Computed values

Within r2SCAN+rVV10 with HSE06 band edges, a tetragonal tellurium dioxide (101)/cubic lead sulfide (100) heterostructure is found to have an Ev(film) - Ev(substrate) of -2.67 eV and an Ec(film) - Ec(substrate) of 1.01 eV.
C15 YPt2(110) grown on orthorhombic yttrium orthoaluminate (001) was studied in r2SCAN+rVV10, where its closest atomic contact across the interface equals 2.17 angstrom and its interface dipole equals 0.357 eV.
Within r2SCAN+rVV10 with HSE06 band edges, a rhombohedral magnesium cyanamide (11-20)/hexagonal indium nitride (10-10) heterostructure is found to have an Ev(film) - Ev(substrate) of -0.419 eV and an Ec(film) - Ec(substrate) of 3.92 eV.
cubic ZrIr3(110) grown on orthorhombic Sr2In2O5(100) was studied in r2SCAN+rVV10, where its closest atomic contact across the interface equals 1.92 angstrom.
Within r2SCAN+rVV10 with HSE06 band edges, monolayer scandium oxybromide stacked on monolayer tin disulfide (remark: this method failed a lab check: barrier for holes) is found to have an Ev(bottom layer) - Ev(top layer) of 0.725 eV.
a rhodium(001) coating on zinc metatitanate (0001) (ilmenite type) was studied in r2SCAN+rVV10, where its vertical distance across the interface equals 1.92 angstrom.
Within r2SCAN+rVV10, cubic sodium chloride (110) grown on monoclinic tantalum pentoxide (100), fit 2 is found to have an ideal work of separation of 0.578 J m-2, a closest atomic contact across the interface of 2.24 angstrom and an interface dipole of -0.854 eV.
Within r2SCAN+rVV10 with HSE06 band edges, Pm-3m SrTiO3(100) on F-43m CdSe(100) is found to have an Ev(film) - Ev(substrate) of -0.696 eV and an Ec(film) - Ec(substrate) of 1.25 eV.
a tetragonal silver aluminum sulfide (101)/tetragonal strontium hydride chloride (001) heterostructure was studied in r2SCAN+rVV10 with HSE06 band edges, where its Ev(film) - Ev(substrate) equals 0.902 eV and its Ec(film) - Ec(substrate) equals -0.948 eV.
Within r2SCAN+rVV10, cubic titanium nitride (100) grown on cubic lithium selenide (111) (remark: this method failed a lab check: work of separation) is found to have an ideal work of separation of 0.573 J m-2.
Within HSE, InGa2N3 (indium gallium nitride) [Cm] is found to have a calculated lowest direct bandgap of 1.92 eV and a calculated Eg^SOC of 1.92 eV.
a cubic zinc selenide (110)/rhombohedral NaInS2(10-14) heterostructure was studied in r2SCAN+rVV10 with HSE06 band edges, where its Ev(film) - Ev(substrate) equals 1.16 eV and its Ec(film) - Ec(substrate) equals 0.692 eV.